[r²SCAN+rVV10 on r²SCAN geometries] TiN (titanium(III) nitride) in Fm-3m, (100) cleavage through a layer of substitutional Mn on Ti sites, 2.79 Mn/nm² (1 per 4 in-plane primitive cells), charge-neutral cell, cleaved between planes 2.12 Å apart, Ti and N in the outermost layer of both faces (remark: not checked against measurements): E_seg per Mn atom (bulk → relaxed cleavage surface, negative values weaken cohesion) = -0.53 eV, relative shift of the relaxed separation work from the pure-crystal value = -6.6 %, Griffith work of fracture after relaxation (both fracture surfaces together) = 3.34 J/m2
[r²SCAN] Rh (metallic rhodium) in Fm-3m, (111) cleavage through a layer of substitutional Mn on Rh sites, Mn coverage 4.0 atoms nm⁻² or 1 per 4 primitive 1×1 cells, no net cell charge, cleavage through a 2.19 Å interlayer gap (remark: this method missed its lab check; r2SCAN probably overstates the clean faces' magnetism): E_seg per Mn atom (bulk → relaxed cleavage surface, negative values weaken cohesion) = -0.19 eV, relative shift of the relaxed separation work from the pure-crystal value = -2.6 %